Calculated properties

Task: estimate the transition-state theory on r2SCAN+rVV10 result for the etch step (*Ge)2(*GeH)GeH + H2O(g) → (*Ge)(*GeH)GeH(OH) + *GeH (H2O breaking the Ge-Ge back bond) on Ge(100)-(2×1), with one H on each dimer atom (1.28 nm² cell) (remark: this method missed its lab check on barriers).
Answer: log10 of the rate of crossing the barrier in s⁻¹ (from the gas at 1 Torr, per free site, 25 °C) -20.5, log10 of the rate of crossing the barrier in s⁻¹ (from the gas at 1 Torr, per free site, 250 °C) -10.7, log10 of the rate of crossing the barrier in s⁻¹ (from the gas at 1 Torr, per free site, 600 °C) -5.3, log10 of the rate constant of crossing the barrier in s⁻¹ (from the adsorbed state, 25 °C) -15.2 and log10 of the rate constant of crossing the barrier in s⁻¹ (from the adsorbed state, 250 °C) -3.9

Task: estimate the r2SCAN on PBEsol geometries result for random substitution of nitrogen by carbon in TaN in P-6m2, #187 (24% of N sites, equivalent to 11.8 per 100 total lattice sites).
Answer: density of states at the Fermi level 0.42 states/(eV atom)

Task: estimate the rev-vdW-DF2 on r2SCAN+rVV10 geometries result for one gallium atom on an unsupported, defect-free monolayer of 1T-SnS2 (remark: not checked against measurements; a trap on the path costs more to leave).
Answer: barrier to pass through the sheet from where it lands 2.96 eV

Task: estimate the transition-state theory on r2SCAN+rVV10 result for the reaction MoCl5 → MoCl4* + Cl* at a full inhibitor layer of CF3C2H4SH (bound by CF3C2H4SH + OH* → C3H4SF3* + H2O; 2.7 per nm²) on a-Al2O3 (7.2 OH/nm²) (at a gas pressure of 10 Pa, in a 1.11 nm² simulation cell) (remark: not checked against measurements; from a constrained structure, not a true saddle; one patch of a glass that a learned potential made; the slab has a lower form; with estimated vibrations).
Answer: log10 of the prefactor of the reaction from the adsorbed state in s⁻¹ (400 °C) 13.2 and log10 of the rate constant of the reaction from the adsorbed state in s⁻¹ (400 °C) 1.2

Q: What does LAK on r2SCAN geometries give for an O atom (neighbours Ga at 1.83 Å (which has 5 O), Zn at 1.83 Å (4 O), Ga at 1.85 Å (4 O); 2.98 Å from the defect) at an O vacancy holding one H (charge +1; as H on metal; the missing O was bonded to 3 Ga; nearest metals Ga at 1.9 Å, Ga at 2.4 Å, Ga at 2.6 Å, Ga at 3.0 Å and Zn at 3.3 Å) in a-Ga-Zn-O (cation ratio Ga:Zn = 2:1) (remark: such values missed their lab check; a learned potential made the glass; includes a lasting rearrangement of the glass)?
A: The quadrupole coupling C_Q of ¹⁷O is 6.09 MHz and the field-gradient asymmetry η is 0.09.

Task: estimate the ωB97X-D3(BJ) result for the product complex of the gas-phase ligand exchange CuCl + Al(N(CH3)2)3 → Cu(N(CH3)2) + Al(N(CH3)2)2Cl (total electron spin 0).
Answer: Al-Cl distance (bond that the reaction forms) 2.16 Å and Al-Cl Mayer bond order (bond that the reaction forms) 1.09

Task: estimate the HSE06 hybrid DFT result for the Sb_N defect in hexagonal GaN (charge +2, spin 1, about C1 symmetry, nucleus: N with 4 Ga at 1.91 to 1.98 Å, 3.17 Å from the atom with the most spin) (remark: the ground state is unsure).
Answer: principal ¹⁴N hyperfine value (smallest in size) 3.31 MHz, principal ¹⁴N hyperfine value (middle in size) 3.35 MHz, principal ¹⁴N hyperfine value (largest in size) 10.7 MHz and core-polarization part of the isotropic ¹⁴N hyperfine coupling -2.38 MHz

Task: estimate the HSE06 hybrid DFT result for interstitial Zn in Pb2ZrTiO6 in R3m (remark: a lower state may be missing; the host's gap is unsure; this method missed its lab check).
Answer: transition level above valence band (+2/+1) 3.15 eV, transition level below conduction band (+2/+1) 0.78 eV, transition level above valence band (+1/0) 3.74 eV and transition level below conduction band (+1/0) 0.19 eV

Q: What does DFT-LDA give for Gd-doped layered hexagonal Al0.67Sc0.33N (2.08% of cation sites, layers held flat) (unstressed, disorder represented by a single Al31Sc16GdN48 quasirandom cell) (remark: not checked against measurements)?
A: The energy relative to the wurtzite phase is 39.7 meV per formula unit.

Q: What does HSE06 on r2SCAN geometries give for an O atom (bonded to 2 In and 1 Ga; 2.35 Å from the defect) at an O vacancy holding one H (charge +1; as H on metal; the missing O was bonded to 3 In and 1 Ga; nearest metals Ga at 1.7 Å, In at 2.2 Å, In at 2.5 Å, Ga at 3.3 Å and In at 3.4 Å) in a-In-Ga-O (cation ratio In:Ga = 3:1) (remark: such values missed their lab check; a learned potential made the glass)?
A: The quadrupole coupling C_Q of ¹⁷O is 5.95 MHz.

Task: estimate the r2SCAN-D4//rev-vdW-DF2 result for the sublimation 1/2 Al2(OtBu)2(Me)2Cl2(s) → AlC5ClH12O(g) (molecular solid, P21/c, 2 f.u. per primitive cell, assumed isostructural with the gallium analogue) (remark: the same calculation in rev-vdW-DF2 missed its lab check on differences between like compounds).
Answer: static sublimation energy (no vibrations) 191.7 kJ/mol and sublimation enthalpy at 298 K (estimated as the static energy minus 2RT) 186.8 kJ/mol

Q: What does r2SCAN on r2SCAN+rVV10 geometries give for reacted AlMe3 (split into CH3Al (on Ru) and 2 × CH3 (on Ru)) on clean Ru(0001) (coverage = 0.99/nm2) (remark: other products may be lower)?
A: The work function with the adsorbate is 4.29 eV.

Q: What does HSE06 on r2SCAN geometries give for an O atom (bonded to 1 In, 1 Ga and 2 Zn; 3.32 Å from the defect) at an O vacancy holding one H (charge -1; as H on metal; the missing O was bonded to 1 In, 1 Ga and 1 Zn; nearest metals Ga at 1.8 Å, Zn at 2.1 Å, In at 2.6 Å, Zn at 2.7 Å and Zn at 3.3 Å) in amorphous form of InGaZnO4 (remark: such values missed their lab check; a learned potential made the glass; it may ionize in a larger cell; metals trap two of the electrons, and in HSE06 such forms are almost never as stable as charge +1; includes a lasting rearrangement of the glass; the sign means little, as η is near 1)?
A: The quadrupole coupling C_Q of ¹⁷O is -1.53 MHz.

Q: What does PBE0-D3(BJ) give for the gas-phase reaction Pb(NEtMe)2 → PbH(NEtMe) + MeN=CHMe?
A: The magnitude of the transition state's imaginary frequency is 725 cm-1, the C-H distance in the transition state (breaking bond) is 1.723 Å, the Pb-N distance in the transition state (breaking bond) is 2.457 Å and the Pb-H distance in the transition state (forming bond) is 1.986 Å.

Task: estimate the detailed balance with unit sticking on rev-vdW-DF2 result for Al(Me-amd)(CH3)2 adsorbed on Rh(111) (Me-amd: N,N'-dimethylacetamidinate) (remark: this method missed its lab check on binding energies; some starts fell apart, so it may be short-lived).
Answer: log10 of the desorption rate constant in s⁻¹ (200 °C) -4.5, log10 of the desorption rate constant in s⁻¹ (300 °C) 0.0 and log10 of the desorption rate constant in s⁻¹ (400 °C) 3.1

Task: estimate the CCSD(T)//ωB97X-D3(BJ) result for gaseous MgBr2 (name: magnesium dibromide) (remark: not checked against measurements).
Answer: adiabatic ionization energy 10.51 eV, vertical electron affinity 0.56 eV, adiabatic electron affinity 1.17 eV and anion vertical detachment energy 1.91 eV